DFT results

When TaCo2P2 (space group P-3m1) is calculated with MACE-MPA-0 (machine-learned potential) (remark: without LO-TO splitting), the highest-frequency Γ mode without LO–TO splitting is 386 1/cm.
We ran r²SCAN+rVV10 on MgHg3S4 (space group P-43m) and found that its volume is 24.9 Å3/atom.
When Ta2Ti4CN2 (space group C2) is calculated with DFT (r2SCAN), the crystal density is 8.577 g cm⁻³, the mean nearest-neighbour (NN) spacing is 2.106 Å, the unit cell dimension a is 5.233 Å, the lattice parameter b is 9.130 Å, the c is 4.809 Å and the interaxial angle β in the conventional cell is 90.80 deg.
When Mg2Cd2STe3 (space group Cm) (-1.2% biaxial strain in the (001) plane) is calculated with DD-r²SCANH, the theoretical lowest direct bandgap is 2.561 eV.
We ran RS-DDH on corundum-type Ga2O3 ([1-100] axis strained uniaxially by +1.5%) and found that its theoretical bandgap energy is 5.26 eV. In the lab, unstrained Ga2O3 (α, corundum, R-3c) shows a band gap of 5.1 eV.
When Ta3S (space group Pm-3n) is calculated with DFT (r2SCAN), the theoretical bandgap energy is 0.00 eV.
When BaAs2Bi (space group C2/m) is calculated with DFT (r2SCAN) (remark: doubtful: the gap is so narrow that the bands may be inverted), the hole effective mass (harmonic mean over directions) is 0.774 mₑ.
When CsCl-type CaO is calculated with DFT (r2SCAN), the mean electronic dielectric constant ε∞ is 4.131, the mean long-wavelength refractive index is 2.033 and the signed birefringence (nε − nω) is 0.000. Experiment gives CaO (Fm-3m) an electronic permittivity of 3.28 (square of refractive index, labelled sodium D line). Experiment gives CaO (lime, Fm-3m) a refractive index of 1.838 (at 589 nm).
When Pd3Zn (space group Pmmm) (in the Rh3Zn lattice) is calculated with DFT (PBEsol), the resistivity ρ at 300 K is 6.6 μΩ cm.
When MgCdCa2O4 (space group R3m) is calculated with DFT (r2SCAN), the crystal density is 3.676 g cm⁻³, the mean nearest-neighbour (NN) spacing is 2.125 Å, the unit cell dimension a is 3.542 Å, the c is 35.03 Å and the avg. NN distance at the Ca site (4 neighbors) is 2.217 Å.
When Sr2CaSnTe2Se2 (space group P2/m) is calculated with DFT (PBEsol), the formation enthalpy is -1.44 eV/atom.
We ran DFT (LDA) on Pb3Ge2Sn (space group Imm2) and found that its formation enthalpy is 0.20 eV/atom.
We ran DFT (r2SCAN) on HfTiSi2O8 (space group C222) (remark: doubtful: two programs disagree under PBEsol) and found that its average κL at room temperature is 6.333 W/m-K and its κl,avg (300 K, no isotope scattering) is 6.344 W/m-K.
We ran SOGGA on Cs2SeI4 (space group I4/mmm) and found that its theoretical lowest direct bandgap is 1.576 eV.
We ran PET-OMat-S+D3(BJ) (machine-learned potential) on BaMg2Bi2O8 (space group R-3) (remark: without LO-TO splitting) and found that its highest-frequency Γ mode without LO–TO splitting is 645 1/cm.
We ran optB86b-vdW on MgAu2Al (space group P4/mmm) and found that its electronic DOS in a window of about ±0.2 eV centered on the Fermi energy is 0.263 states/eV per atom and its Fermi velocity averaged over the Fermi surface is 12.22 10⁵ m/s.